- N replacing O in amorphous HfO2 between tungsten (110) electrodes, mixed Hf/W site (1 Hf, 3 W), 1.1 Å from the electrode's outermost plane at interface 1, 8.8×10¹³ cm⁻²: LAK (remark: one site in one model; only its sign was checked against measurements) shift in electron barrier height (positive if the EWF increases) 0.08 eV
- an O vacancy in a stack of amorphous HfO2 between Ru(0001) electrodes, 2.2 Å from the electrode's outer plane at interface 1, at a site bonded to 3 Hf + 1 Ru, 10.5×10¹³ per cm²: HSE06 hybrid DFT (remark: one site in one model; includes a wider rearrangement of the stack; run without spin; only its sign was checked against measurements) shift in electron barrier height (positive if the EWF increases) -0.22 eV
- V_O in a monoclinic-HfO2(001) stack between TiN(111) electrodes, mixed Hf/Ti site (1 Hf, 3 Ti), 0.9 Å from the electrode's outermost plane at interface 2, 6.3×10¹³ cm⁻²: LAK (remark: one site in one model; only its sign was checked against measurements) shift in electron barrier height (positive if the EWF increases) 0.02 eV
- interstitial O in a stack of amorphous HfO2 between TaN(001) electrodes with 4.8 more O per nm², 2.2 Å from the electrode's outer plane at interface 1, 8.0×10¹³ per cm²: HSE06 hybrid DFT (remark: one site in one model; only its sign was checked against measurements) shift in electron barrier height (positive if the EWF increases) 0.13 eV
- V_N in a monoclinic-ZrO2(010) stack between TiN(001) electrodes, electrode plane in contact with the oxide, interface 1, first shell of 5 Ti, defect coverage 9.2×10¹³ cm⁻²: r2SCAN meta-GGA (remark: one site in one model; the oxide holds a little charge at the Fermi level; only its sign was checked against measurements) shift in electron barrier height (positive if the EWF increases) -0.07 eV
- C replacing O in amorphous Al2O3 between molybdenum (110) electrodes, electrode termination layer at interface 1, bonded to 1 Al and 3 Mo atoms, sheet density 8.9×10¹³/cm²: LAK (remark: one site in one model; the defect moves or rebonds away from this site; another form of the defect shifts it differently; only its sign was checked against measurements) shift in electron barrier height (positive if the EWF increases) 0.04 eV
- interstitial N in a stack of orthorhombic Hf0.5Zr0.5O2 between TiN(111) electrodes with 5.6 more O per nm², d = 1.4 Å from the electrode's outermost plane, interface 2, 6.3×10¹³ cm^-2: DFT (PBEsol) (remark: one site in one model; the defect moves or rebonds away from this site; the oxide holds a little charge at the Fermi level; only its sign was checked against measurements) shift in electron barrier height (positive if the EWF increases) 0.28 eV
- interstitial O in a heterostructure of monoclinic HfO2(010) between Pt(111) electrodes, d = 1.9 Å from the electrode's outermost plane, interface 1, 9.4×10¹³ cm^-2: LAK (remark: one site in one model; run without spin; only its sign was checked against measurements) shift in electron barrier height (positive if the EWF increases) 0.23 eV